vacancy on an O site near the interface of SiO2 with polar-face 4H-SiC (structure model 3), 0.8 Å into the amorphous SiO2 from interface 1, the Si face, (0001), of 4H-SiC against SiO2, at a site bonded to 2 Si by hybrid DFT (HSE06) (remark: one site in one model; one charge is only metastable; this method missed its lab check; includes rebonding) => vertical charge transition level (charge +1 to 0) above the valence-band maximum of 4H-SiC 2.63 eV, relaxation energy after the vertical transition from charge +1 to 0 3.72 eV, offset ΔQ of the potential energy minima in the configuration coordinate diagram, +1/0 10.1 amu^½ Å